{"formula": "RbMnVCl₆", "sg": "P312, #149", "case": "(112̄0) face, 6.3 Å thick film", "xc": "DFT-HSE06", "net magnetic moment [μB per atom]": 0.78}
{"formula": "VSnPtS₆", "sg": "Cm, #8", "xc": "r2SCAN+D3(BJ)", "net magnetic moment [μB per atom]": 0.12}
{"formula": "MnFe4PtNi2", "sg": "Cm", "case": "(010) surface, 5.4 Å film", "xc": "DFT (LDA)", "net magnetic moment [μB per atom]": 2.04}
{"formula": "CrIrGa₂", "sg": "Fm3̄m, #225", "case": "(110) face, 8.5 Å thick film", "xc": "DFT-r2SCAN", "net magnetic moment [μB per atom]": 0.87}